{"formula": "HfO2", "sg": "Pca21", "case": "Ta on Hf's site next to Zr on Hf's site, charge -1, spin 1, about C1 symmetry, nucleus: O with 2 Hf at 2.03 to 2.10 Å and 1 Zr at 2.16 Å, 3.56 Å from the atom with the most spin", "xc": "hybrid DFT (HSE06)", "remark": "the electron may be partly the host's own", "principal component of A(¹⁷O) with the smallest absolute value [MHz]": -4.28, "oxygen-17 hyperfine interaction tensor eigenvalue with the middle absolute value [MHz]": -4.43, "principal component of A(¹⁷O) with the largest absolute value [MHz]": -8.05, "core-polarization contribution to the ¹⁷O isotropic hyperfine coupling constant [MHz]": 0.81}